Calculated properties

compound & space group & case & method & result \\
\hline
Y$_{3}$Co$_{2}$Ni(110) surface & P4/mmm, no. 123 & film thickness 9.4 Å & r2SCAN meta-GGA & work function 3.5 eV \\
Pd$_{11}$In$_{5}$ & P2/m, no. 10 & point defect V$_{Pd}^{0}$ (site 2 of 7), periodic cell with 32 atoms & HSE06 hybrid DFT & density of states within about 0.4 eV of the Fermi level 0.227 states/eV per atom \\